- wurtzite AlN, O_{i}, in the q = -2 charge state: hybrid DFT (HSE06) distance from O to each of its 4th through 6th closest Al neighbors 2.46 Å, O–Al stretching force constant for the 4th to 6th nearest Al atoms -3.1 eV/Å²
- clean Si(001)-(2×1) surface with a nearby Ge atom in the nearest equivalent top site without a bond to the reaction site, reaction GeH4(g) → GeH3* + H* (dissociative adsorption) at the two atoms of one dimer (bare Si and bare Si), surface cell area 2.36 nm²: transition-state theory on HSE06-D3(BJ)//r2SCAN+rVV10 (remark: r2SCAN+rVV10 missed its lab check on barriers) log₁₀ of the rate of crossing the barrier from the gas, per free site, in s⁻¹, at p = 1 Torr and T = 400 °C 3.8, log₁₀ of the rate of crossing the barrier from the gas, per free site, in s⁻¹, at p = 1 Torr and T = 600 °C 3.6, log₁₀ of the rate of crossing the barrier from the gas, per free site, in s⁻¹, at p = 1 Torr and T = 800 °C 3.6, log₁₀ of the rate of crossing the barrier from the gas, per free site, in s⁻¹, at p = 1 Torr and T = 1000 °C 3.6, log10 of the rate constant in s⁻¹ from the adsorbed state at 400 °C 9.0, log10 of the rate constant in s⁻¹ from the adsorbed state at 600 °C 9.8